| formula | space group | system | method | remark | result |
|---|---|---|---|---|---|
| a-InGaZnO₄ (cooling rate 270 K/ps) | - | In atom (bonded to 6 O; 3.76 Å from the defect) (the lower in coupling of 2 such) at an O vacancy holding one H (charge +1; as H on metal; the missing O was bonded to 1 In and 3 Zn; nearest metals Zn at 1.9 Å, Zn at 2.3 Å, In at 2.6 Å, Zn at 2.9 Å and Ga at 3.2 Å) | HSE06 on r²SCAN geometries | such values missed their lab check, which had only other elements; a learned potential made the glass; includes a lasting rearrangement of the glass; the sign means little, as η is near 1 | ¹¹⁵In nuclear quadrupole coupling constant (C_Q) -215 MHz |
| cyclo[CCCH₂CH₂CCCH₂CH](ads) + O(ads) → cyclo[CCCH₂CHCCCHCH₂](ads) + OH(ads) on Ir(211) | - | - | harmonic transition-state theory on optB88-vdW//rev-vdW-DF2 | the same calculation in rev-vdW-DF2 missed its lab check on barriers | log10 of the forward rate constant in site⁻¹ s⁻¹ at 200 °C and unit coverages -3.9; log10 of the forward rate constant in site⁻¹ s⁻¹ at 300 °C and unit coverages -0.9; log10 of the forward rate constant in site⁻¹ s⁻¹ at 400 °C and unit coverages 1.2; log10 of the reverse reaction rate per site in s⁻¹ at unit coverages and 300 °C 0.0 |
| the reaction Ru(acac)2(CO)2(g) + 3 AlH3(N(CH3)3)(g) → Ru(s) + 3 AlH2(acac)(g) + 3/2 N(CH3)3(g) + 3/2 HCN(g) + 4 H2(g) | - | acac: acetylacetonate | r²SCAN+rVV10//rev-vdW-DF2 | this method missed its lab check, putting depositions too far uphill | reaction energy (electronic) -0.39 eV; free energy change of the reaction at 200 °C, 1 bar of each gas -5.19 eV; free energy change of the reaction at 300 °C, 1 bar of each gas -6.02 eV; free energy change of the reaction at 400 °C, 1 bar of each gas -6.86 eV |
| an adlayer of AlF on Al/Ir-terminated IrAl(110) | - | 1.02 nm² cell | RPBE//rev-vdW-DF2 | not checked against measurements | integral adsorption energy per adsorbate at 11.7 nm⁻² (negative if bound) -2.16 eV |
| magnesium oxide (MgO) | - | S at the O position, charge-state-specific ground-state geometry | r²SCAN | not checked against measurements | transition level ε(1+/0) measured from the VBM 0.12 eV; pressure coefficient of the energy separation from the VBM up to the (+1/0) level 2 meV/GPa; pressure coefficient of the (+1/0) transition level relative to the conduction band, as depth below the CBM 59 meV/GPa |
| β-Si3N4(0001) with 6.0 NH2 and 6.0 NH per nm² | - | band of the twist of NH2 bonded to Hf and Si (mixed with the rock of NH2 bonded to Hf and Si; 2 modes per cell) at the reacting site after the step N-H* + Hf(OMe)4 → N-Hf(OMe)3* + MeOH, 1.5 nm² cell | GGA-PBEsol | such values missed their lab check in r2SCAN+rVV10; the product may have lower forms | intensity-weighted centroid of the harmonic frequencies 922 1/cm |
| α-Al₂O₃ | R3̄c, No. 167 | Re at the Al position, 1 × 10^20 defects per cm^3, each with charge +1 and 3 unpaired electrons, no phonon scattering by free carriers | HSE06 (partly with r²SCAN force constants) + T-matrix and Boltzmann transport | the same calculation in r2SCAN missed its lab check on dopants that give free carriers; the defect's scattering is probably a little low; leaves out scattering by the defect's spin or reorientation; may not be converged in the phonon mesh | κL (⊥ c, 300 K) 24.4 W/(m K); c-axis lattice thermal conductivity κL at 300 K 25.4 W/(m K) |
| clean (110) surface of molybdenum | - | Al atom (in C2H6Al; bonded to 2 C, and to 3 Mo of the surface) of the adsorbed product of the step AlMe3 → AlMe2* + Me*, coverage 0.89 × 10¹⁴ cm⁻² | r²SCAN ΔSCF on r²SCAN+rVV10 geometries | its lab check passed, but had no case like this; its calibration, in a metal, may not carry over; the product may have lower forms | Al 2p3/2 core-electron binding energy (CEBE) from EF on a scale anchored to one measured line 72.19 eV |
| Si(100)-(2×1) with two H atoms per dimer, one at each end | - | C atom (in C7H10Ru; bonded to 3 H and C) of the adsorbed product of the step Si-H* + Ru(EtCp)(dmpd) → Si-Ru(EtCp)* + Hdmpd (dmpd = 2,4-dimethylpentadienyl), coverage 0.85 × 10¹⁴ cm⁻² | HSE06 ΔSCF on r²SCAN+rVV10 geometries | its lab check passed, but had no case like this; the product may have lower forms | C 1s binding energy (referenced to the vacuum level of the adsorbate-free surface, calibrated to one measured line) 289.71 eV |
| protolytic equilibrium [Cu(C₄H₄O₆)(H₂O)₃] ⇌ [Cu(C₄H₃O₆)(H₂O)₃]⁻ + H⁺ in aqueous medium | - | ligand, in any protonation state: L-tartrate | r²SCAN-D4/SMD//B3LYP-D4 with 12 explicit outer waters | the same calculation in ωB97M-V/SMD missed its lab check; the method's mean absolute error on like measurements is 2.6 log units | −log₁₀ Ka (T = 25 °C) 4.9 |
| 5-atom Cu cluster on bare CoSi₂(111), ending in a Si-Co-Si trilayer | - | lowest-lying isomer found, unreacted with the support | RPBE | the same calculation in r2SCAN+rVV10 missed its lab check; a larger cell may hold a lower, longer shape | energy gain per atom on clustering of isolated adatoms (positive if clustering is favourable) -0.56 eV; reaction energy for cluster(N) → cluster(N−1) + isolated adatom, all adsorbed -0.90 eV; energy per atom relative to the bulk metal -0.05 eV; cluster binding energy per atom with respect to atoms in vacuum (> 0 if bound) 3.09 eV |
| amorphous In-Ga-Zn oxide (In:Ga:Zn = 1:2:1) | - | O atom (bonded to 1 In, 1 Ga and 2 Zn at 1.89 to 2.15 Å), defect-free, quenched sample 2 | r²SCAN with semicore states | such values missed their lab check; a learned potential made the glass | oxygen-17 quadrupolar coupling C_Q -3.20 MHz |
| TMGa on the bare InP(110) surface | - | molecular adsorption, coverage 0.68 nm⁻² | r²SCAN+rVV10 | at best metastable, as a reacted form is lower in r2SCAN+rVV10 | closest bonding distance of adsorbate Ga to surface P 2.53 Å; largest adsorption-induced change in Ga-C bond length 0.059 Å |
| H⁻ formation from gaseous GeH₂(OH₂) by electron-induced ion-pair dissociation, leaving GeH(OH₂)⁺ | - | - | B2GP-PLYP-D3(BJ)//ωB97X-D3(BJ) | not checked against measurements | thermochemical threshold at 0 K 8.80 eV |
| elementary step SiHCl₂* + * → SiCl₂* + H* on Ni(111) | - | - | harmonic transition-state theory on r²SCAN+rVV10//rev-vdW-DF2 | the same calculation in rev-vdW-DF2 missed its lab check on barriers; the saddle is mainly another motion than the bond's breaking | log10(kf/s⁻¹) at 200 °C 11.0; log10(kf/s⁻¹) at 300 °C 11.3; log10(kf/s⁻¹) at 400 °C 11.5; log10 of the reverse reaction rate per site in s⁻¹ at unit coverages and 300 °C 6.4 |
| rhenium nitride (Re₃N) | P6̄m2, No. 187 | monocrystalline with (101̄0) top facet, current flow in the plane of that facet and normal to [1̄21̄0], zero surface specularity | r²SCAN + a Boltzmann size-effect model | not checked against measurements; its bulk resistivity comes from a calculation that missed its lab check | square-wire resistivity at 295 K and 5 nm linewidth 16.5 micro-ohm cm; square-wire resistivity at 295 K and 10 nm linewidth 13.5 micro-ohm cm; square-wire resistivity at 295 K and 20 nm linewidth 12.1 micro-ohm cm |
| bare (111)-oriented Cu₂O surface | - | ordered monolayer of the carboxylic acid C12H24O3 (R-COOH → RCOO* + H*, R = 11-hydroxyundecyl, H* on a surface anion), molecules packed at 3.23 per nm², 1 to a cell | optB88-vdW on rev-vdW-DF2 geometries | not checked against measurements; a non-stoichiometric surface may be more stable; protons moved, so the layer isn't quite the equation's product; includes a rearrangement of the surface | ΔE_rxn per molecule (vs uncoated surface + gas, negative if favourable) -2.87 eV |
| FeAl6 | Cmcm | r2SCAN structure, axes b < a < c | r²SCAN + Boltzmann transport with a constant mean free path | this method missed its lab check; the bands' parts of the mean Hall coefficient nearly cancel, so unequal scattering could change even its sign; so anisotropic that a polycrystal's value can lie far from the mean | apparent carrier density 1/(e·abs(⟨RH⟩)) at 295 K 3.87 ×10²² cm⁻³; Hall mobility per nanometre of carrier mean free path (T = 295 K) 0.715 cm²/Vs |
| gas-phase reaction SiH2(CH3)2 → SiH(CH3)2 + H | - | - | CCSD(T)//PBE0-D3(BJ) | not checked against measurements | heat of reaction, ΔH, at 298 K 391.6 kJ/mol |
| electron-induced cleavage of a free GeH(NH₂)₂ molecule into neutral GeH(NH₂), the NH₂⁺ fragment ion and 2 outgoing electrons | - | - | r²SCAN-D4//ωB97X-D3(BJ) | not checked against measurements | thermochemical threshold at 0 K 12.97 eV |
| interstitial C inside the layer in free-standing monolayer InSe | - | - | HSE06 | the same atoms are lower as another defect; such sites, shapes and spins missed their lab check | M_tot (spin only, q = +2) 0.0 μB; separation between the C atom and its closest neighbour, Se, for q = +2 1.99 Å; Bader charge on C (q = +2) -0.95 e; M_tot (spin only, q = +1) 1 μB; separation between the C atom and its closest neighbour, Se, for q = +1 1.92 Å; Bader charge on C (q = +1) -0.96 e |
| 4H-SiC | - | complex formed by F in an interstitial position and B at the Si position, 4H polytype, charge 0, on the Si site with 4 C at 1.89 to 1.90 Å, atom: F with 1 C at 1.49 Å and 1 B at 1.52 Å, part of the defect | PBEsol ΔSCF on r²SCAN geometries | such values missed their lab check, which had only other elements | F 1s core-level shift with respect to F_C in the +1 charge state -0.25 eV |
| reaction RuO₂I(g) + e⁻ → RuOI(g) + O⁻(g) | - | - | r²SCAN-D4//ωB97X-D3(BJ) | not checked against measurements; a ground state's spin is unsure | thermochemical threshold at 0 K 3.89 eV |
| TiSi | Pnma | (010) surface, axes: 6.5 × 3.6 × 5.0 Å | optB88-vdW//rev-vdW-DF2 | not checked against measurements | surface formation energy 2.01 J/m² |